Calculated properties

1. freestanding (101)-oriented nonpolar Pbcn HfO$_2$ thin film with a thickness of 8 cation layers, indexing cell 4.9 Å × 5.7 Å × 5.2 Å, H$_2$O uptake of 2 per 41 Å² per side: r2SCAN on r2SCAN+rVV10 geometries (remark: not checked against measurements; sensitive to the arrangement of H) magnitude of the difference between its faces' vacuum levels 0.00 eV
2. self-supporting (110) sphalerite-type GaN film (F-43m) containing 10 cation layers, orientation referred to a 4.5 Å × 4.5 Å × 4.5 Å cell, 2×2 periodic cell, after adsorption of 6 H$_2$O per 57 Å² on each face: r2SCAN+rVV10 (remark: not checked against measurements; some molecules are loosely bound and turn easily; sensitive to the arrangement of H) magnitude of the difference between its faces' vacuum levels 0.01 eV, change in ionisation energy from the bare film (from the bulk band edge, mean of both faces) -0.93 eV
3. isolated slab of 6 cation layers cleaved from bulk Fm-3m fluorite CeO$_2$ parallel to (100), surface loading of 1 HF for every 29 Å² of each face: r2SCAN on r2SCAN+rVV10 geometries (remark: not checked against measurements; sensitive to the arrangement of H) magnitude of the difference between its faces' vacuum levels 0.00 eV